{"formula": "Pd4W", "sg": "I4/m, No. 87", "xc": "TASK", "DOS within ~0.2 eV of E_F [states/eV per atom]": 0.650}
{"formula": "Cu4LaPt", "sg": "F-43m, No. 216", "xc": "WC", "atomic volume [Å3/atom]": 15.0}
{"formula": "CuMgNiZn", "sg": "F-43m, No. 216", "xc": "PET-OMat-S (machine-learned potential)", "E_form [eV atom⁻¹]": -0.15}
{"formula": "VHg2", "sg": "I4/mmm", "xc": "HSE", "remark": "doubtful: the cell isn't fully relaxed", "calculated electronic band gap [eV]": 0.00}
{"formula": "CdPb3Te4", "sg": "P4/mmm, No. 123", "xc": "GGA-PBEsol", "E_form [eV atom⁻¹]": -0.32}
{"formula": "TiHfGaAl", "sg": "Pmmm", "case": "on the lattice of TiNbGaAl", "xc": "r²SCAN", "lowest Γ-point phonon frequency excluding acoustic modes (imaginary reported as negative) [cm^-1]": 159.9}
{"formula": "ordered PtSe1.2Te0.8", "sg": "P3m1, No. 156", "case": "at 1 GPa", "xc": "r2SCAN+D3(BJ)", "remark": "without LO-TO splitting", "highest Γ-point phonon frequency [cm^-1]": 209}
{"formula": "Na2Se4SiZn", "sg": "I-4, No. 82", "xc": "r²SCAN", "length of lattice vector a [Å]": 6.621, "lattice parameter c [Å]": 9.350, "mass density [g/cm³]": 3.689, "average nearest-neighbor distance [Å]": 2.460}
{"formula": "O3PbSi", "sg": "Pm-3m, No. 221", "case": "biaxial ε_∥ = -3%, (001) plane", "xc": "r²SCAN", "mass density [g/cm³]": 9.411, "average nearest-neighbor distance [Å]": 1.975, "min. Si–1NN distance [Å]": 1.799, "longest Si bond length in the first coordination shell [Å]": 1.930, "out-of-plane strain ε_⊥ for the (001) orientation [%]": 4.013, "measured": "unstrained O3PbSi (phase not stated): density 6.49 g/cm³ (given as specific gravity)"}
{"formula": "Cl4Fr2I2Mn", "sg": "I4/mmm, No. 139", "xc": "optB88-vdW+U", "maximum site-projected spin moment [μ_B]": 3.797}
{"formula": "CuMoRh2", "sg": "I4/mmm, No. 139", "xc": "optB88-vdW", "DOS within ~0.4 eV of E_F [states/eV per atom]": 0.683}
{"formula": "NiAs-type CuSn", "case": "under +4.5% shear between [0001] and [11-20]", "xc": "optB88-vdW", "lowest Γ-point phonon frequency excluding acoustic modes (imaginary reported as negative) [cm^-1]": 85.14}
{"formula": "Cu2In", "sg": "C2/c, No. 15", "case": "biaxial ε_∥ = +2.4%, (010) plane", "xc": "HSE12s", "atomic volume [Å3/atom]": 15.8}
{"formula": "Ag2CaGeS4", "sg": "I222, No. 23", "case": "uniaxial strain ε = +1.5% along [100]", "xc": "HSE", "length of lattice vector a [Å]": 6.918, "unit cell dimension b [Å]": 7.143, "lattice parameter c [Å]": 7.210, "mass density [g/cm³]": 4.257, "average nearest-neighbor distance [Å]": 2.379, "min. Ca–1NN distance [Å]": 2.888}
{"formula": "AsCa3Na3Sb2", "sg": "P-62m, No. 189", "xc": "r²SCAN", "E_form [eV atom⁻¹]": -0.98}
{"formula": "CsRbPdS2", "sg": "Imm2", "xc": "GGA-PBEsol", "atomic volume [Å3/atom]": 26.9}
{"formula": "ordered Sr0.5Ca0.5N2", "sg": "C2, No. 5", "xc": "HSE03", "lowest Γ-point phonon frequency excluding acoustic modes (imaginary reported as negative) [cm^-1]": 131.0}
{"formula": "ordered Mg0.5Zn0.5O", "sg": "P-6m2, No. 187", "xc": "r²SCAN", "length of lattice vector a [Å]": 3.472, "lattice parameter c [Å]": 4.276, "mass density [g/cm³]": 4.528, "average nearest-neighbor distance [Å]": 2.004, "min. O–1NN distance [Å]": 2.004, "longest O bond length in the first coordination shell [Å]": 2.138}
{"formula": "AlB3P3Sb", "sg": "Cm, No. 8", "xc": "r²SCAN", "remark": "without LO-TO splitting", "highest Γ-point phonon frequency [cm^-1]": 738}
{"formula": "HfMgNiZn", "sg": "F-43m, No. 216", "xc": "r²SCAN", "mass density [g/cm³]": 8.640, "average nearest-neighbor distance [Å]": 2.732, "length of lattice vector a [Å]": 6.310, "average nearest-neighbor distance at the 8-coordinate Ni site [Å]": 2.732}
{"formula": "PtSe8Ti3", "sg": "P-3m1, No. 164", "xc": "DFT-LDA", "DOS within ~0.4 eV of E_F [states/eV per atom]": 0.387}
{"formula": "Al4Cr3Fe", "sg": "P4/mmm, No. 123", "xc": "PBEsol+SOC", "remark": "not the ground state", "DOS within ~0.2 eV of E_F [states/eV per atom]": 0.790, "maximum site-projected spin moment [μ_B]": 2.431, "largest absolute orbital contribution to an atom's magnetic moment [μ_B]": 0.029}
{"formula": "SrZrO3", "sg": "Pnma", "xc": "GGA-PBEsol", "remark": "without LO-TO splitting", "highest Γ-point phonon frequency [cm^-1]": 776}
{"formula": "NbSi2Ti", "sg": "Pmc21, No. 26", "xc": "r²SCAN", "E_form [eV atom⁻¹]": -0.71}